Simulation summary

YTiCoNi (Pmc21) by SevenNet-0 (machine-learned potential) → formation energy from the elements -0.24 eV per atom
tetragonal B2Te5 (I4/m, tetragonal) by PET-OMat-S (machine-learned potential) → Hill shear modulus 16.89 GPa, polycrystalline Young's modulus (Hill) 41.88 GPa, c11 55.29 GPa, c12 -0.14 GPa, c13 12.30 GPa, c33 96.57 GPa
monoclinic Na3MnO3 (P2_1/c, monoclinic) by PBE+U → highest spin moment of any atom 3.740 μB
hexagonal ordered Si0.5Ge0.5 (P6_3/mmc, hexagonal) by PBE (remark: doubtful: it includes the strain energy of another functional's geometry) → formation energy from the elements 0.35 eV per atom
cubic BaSrTiZrO6 (F-43m, cubic) by PBE → harmonic mean of the directional hole effective masses 1.199 m₀
Au2AgIn (Pmm2), +2.4% shear strain between [001] and [100] by PBEsol → DOS within ~0.2 eV of EF 0.261 states/eV per atom, mean magnitude of the group velocity on the Fermi surface 11.46 10⁵ m/s, strain energy Es 1.082 meV/atom, shear stress σs 0.917 GPa
Zn4SSeTe2 (P-42m) by r²SCAN0 → theoretical bandgap 2.87 eV
trigonal GaAlBN3 (P3m1, trigonal) by r²SCAN+rVV10 → theoretical bandgap 3.35 eV